{"compound": "triclinic CrPSe4", "space_group": "P-1", "method": "LDA", "computed largest energy gap near the Fermi level [eV]": 0.416, "computed electronic gap between occupied and empty levels [eV]": 0.416}
{"compound": "orthorhombic K5AgO2Cl2", "space_group": "Cmmm", "system": "neutral missing K atom (v_K) (13-fold site), 30-atom simulation cell", "method": "HSE06", "computed largest energy gap near the Fermi level [eV]": 2.753, "total spin magnetic moment of the cell [μB]": 1, "largest local spin magnetic moment μ_spin [μB]": 0.230}
{"compound": "KCaAs", "space_group": "P4/nmm", "system": "(100) surface, 10.1 Å film", "method": "HSE06", "electron affinity (EA) [eV]": 2.03}
{"compound": "tetragonal Nb4Mo3Cr", "space_group": "P4/mmm", "method": "PBEsol", "bulk modulus B [GPa]": 228}